[DD-RSH-CAM] orthorhombic germanium monoselenide, Al_Ge defect (remark: a charge may not be stable; this method missed its lab check on levels): ZPL position for hole capture by a center of charge -1 = 0.68 eV, lattice relaxation energy for hole capture by the -1 charge state = 0.39 eV, average phonon energy for hole capture in charge state -1 = 12 meV, lower limit of the Huang-Rhys parameter for hole capture at q = -1 = 31.2, classical barrier for nonradiative hole capture in charge state -1 = 0.05 eV
[PBE0-D3(BJ)//ωB97X-D3(BJ)] the gas-phase ion-pair formation e⁻ + Zr(OtBu)4 → Zr(OtBu)3⁺ + OtBu⁻ + e⁻ (remark: not checked against measurements): thermochemical threshold at 0 K = 8.72 eV
[r²SCAN on r²SCAN+rVV10 geometries] OSG network (SiCOH) of composition Si27C18O45H54 with 1.5 silicon atoms per CH3 group, reaction Si-CH3 + HF → Si-F + CH4 of one molecule with one Si-CH3 bond, one site picked for a low-lying product, d(Si–C) = 1.84 Å, attacked Si bound to 3 O + 1 C, leaving C to 3 H + 1 Si, ∠Si–C–X = 107°, 112°, 113° (remark: barely checked against measurements; the glass is a bond-switching model; probably about 0.2 eV too low, to judge by coupled cluster on molecules): transition-state energy relative to the gas-phase molecule and pristine glass = 1.51 eV, barrier height from the molecule's lowest-energy configuration adjacent to the bond = 1.68 eV
[HSE06 ΔSCF on r²SCAN geometries] alpha-Al2O3 (R-3c), As on O's site, charge -1, atom: Al with 5 O at 1.79 to 2.21 Å and 1 As at 2.13 Å, 2.1 Å from the defect (remark: such values missed their lab check, which had only other elements): Al 2p XPS chemical shift relative to the defect-free host = -1.49 eV
[a collision-limit estimate on PBE0-D3(BJ)] gas-phase reaction MoF4Cl → MoF4 + Cl (remark: not checked against measurements): upper bound on log10(k∞/s⁻¹) at 200 °C = -11.9, upper bound on log10(k∞/s⁻¹) at 300 °C = -6.9, upper bound on log10(k∞/s⁻¹) at 400 °C = -3.4
[rev-vdW-DF2] CH2CHCHCH2 adsorbed on Ru(0001), slab area 1.02 × 10⁻¹⁴ cm² per cell: eΦ at an adsorbate coverage of 3.9 per nm² = 3.84 eV, adsorbate Bader charge, averaged over the adlayer, at 3.9 adsorbates/nm² = -0.52 e
[r²SCAN] a-InGaZnO4 (low density, 5.24 g/cc), Ga atom (bonded to 4 O; 3.60 Å from the defect) at an O vacancy (charge +2; the missing O was bonded to 1 In, 1 Ga and 1 Zn; nearest metals In at 2.2 Å, Zn at 2.2 Å, Ga at 2.8 Å, Zn at 3.1 Å and In at 3.5 Å) (remark: such values missed their lab check; a learned potential made the glass; includes a lasting rearrangement of the glass): ⁷¹Ga quadrupole coupling C_Q (eQV_zz/h) = 11.2 MHz, EFG tensor asymmetry = 0.41
[transition-state theory on optB88-vdW//r²SCAN+rVV10] bare W(110), reaction [C2H3O2]* + HfCpCl3 → Cl* + [C2H3O2]Hf(C5H5)Cl2* (HfCpCl3 = trichloro(cyclopentadienyl)hafnium) at a full inhibitor layer of acetic acid (bound by AcOH → C2H3O2* + ½ H2; 7.4 per nm²), 1.48 nm² cell, gas at 10 Pa (remark: not checked against measurements; from a constrained structure, not a true saddle; with estimated vibrations): log10 of the rate constant from the adsorbed state in s⁻¹ at 250 °C = -33.2
[PBEsol (partly with r²SCAN force constants) + T-matrix and Boltzmann transport] 4H-carborundum (P6_3mc), F_C defect, 4H crystal, -1 charged defects at 1E20 cm^-3, F relaxes away from the C h-site, no scattering by free electrons or holes, at 300 K within the RTA (remark: the same calculation in r2SCAN missed its lab check on dopants that give free carriers; the defect's scattering is probably a little low; from a small supercell, whose images affect the defect strongly): 50% accumulation frequency of the lattice thermal conductivity = 2.3 THz, cutoff phonon mean free path for 50% accumulation of κ_lat = 2300 nm
[r²SCAN+rVV10] a free-standing (011) film of 8 cation layers cut from polar orthorhombic (Pca21) HfO2, polar axis c, with 3 HCl taken up on each face per 37 Å² cell (remark: the same calculation in HSE06 missed its lab check; it may have no barrier to the lower form; sensitive to the arrangement of H; only metastable; the k-mesh can miss a band edge): bulk-based ionization potential (IP) of the positive polar face = 7.90 eV, E_vac − E_VBM(bulk) at the negative polar surface = 8.48 eV
[HSE06] O vacancy plus added H and F near the interface between amorphous HfO2 and the amorphous InGaZn4O7 beneath it, 0.6 Å into the a-InGaZn4O7 from interface 1 (remark: one site in one model; one charge is only metastable; this method missed its lab check): +2/+1 CTL referenced to the VBM of amorphous InGaZn4O7 = 5.49 eV
[ωB97M-V//ωB97X-D3(BJ)] gaseous Si2H5Cl, name: chlorodisilane: E(cation//cation) − E(cation//neutral) = -0.79 eV
[r²SCAN] zinc-blende BP (F-43m), Mg on B's site, charge -1: Mg displacement from the ideal lattice site = 0.00 Å
[PBEsol on r²SCAN+rVV10 geometries] freestanding (111)-oriented ZrO2 thin film 5 cation layers thick, cut from the ferroelectric orthorhombic Pca2_1 phase, polarization along c, 1 F⁻ adsorbed on the positive surface and 1 O replaced by F on the negative surface per 46 Å² cell (remark: not checked against measurements): γ_surf (mean of both faces, relative to the crystal and free HF and H2O at 0 K) = 0.8 J/m^2, total energy referenced to the monoclinic (P21/c) bulk crystal and isolated HF and H2O at T = 0 K = 272.7 meV per cation, total energy of the corresponding bulk phase relative to the bulk m-phase (P21/c) = 52.3 meV per cation, per-pair energy of placing charges on the bare film's surfaces by reaction with HF and elimination of H2O (negative means energetically favourable) = -2.966 eV, ΔE_vac (P+ surface minus P− surface) = 0.31 eV
[transition-state theory on HSE06-D3(BJ)//r²SCAN+rVV10] w-CoO(0001) with a bridging OH density of 5.7 × 10¹⁴ cm⁻² (Co native oxide model), H2O adsorbed on a full inhibitor layer of acetylacetone (enol) (bound by Hacac + OH* → C5H7O2* + H2O; 2.8 per nm²), 1.40 nm² of surface per supercell (remark: r2SCAN+rVV10 missed its lab check on layers' densities and losses; includes a rearrangement of the surface): Arrhenius activation energy of molecular desorption at 250 °C = 0.85 eV, log10 of the first-order rate constant for molecular desorption in s⁻¹ at 150 °C = 7.0, log10 of the first-order rate constant for molecular desorption in s⁻¹ at 250 °C = 9.0, log10 of the first-order rate constant for molecular desorption in s⁻¹ at 350 °C = 10.3, log10 of the first-order rate constant for molecular desorption in s⁻¹ at 450 °C = 11.2
[r²SCAN-D4//rev-vdW-DF2] W2(O2CCF3)4(s) → W2(O2CCF3)4(g), molecules joined by long bonds, space group P-1, 1 formula unit per primitive cell, hypothetical packing copied from the Mo analogue (remark: the same calculation in rev-vdW-DF2 missed its lab check on differences between like compounds): sublimation energy excluding zero-point and thermal contributions = 146.5 kJ mol⁻¹, enthalpy change on sublimation at 298 K = 139.8 kJ mol⁻¹, D4 dispersion correction to the static sublimation energy = 73.4 kJ mol⁻¹